{"formula": "Ba3CaSi2", "sg": "Ibam", "case": "H interstitial defect (H(i))", "xc": "DD-RSH-CAM", "remark": "further charges may be stable", "(-/+) CTL above the VBM [eV]": 0.17, "(-/+) CTL below the CBM [eV]": 0.06}
{"formula": "calcite-type InBO3", "case": "substitutional Mg impurity at the In site (Mg(In)), optimal growth conditions for forming the defect", "xc": "r2SCAN with HSE06 band edges", "remark": "further charges may be stable", "formation energy for E_F in the middle of the band gap [eV]": 0.57}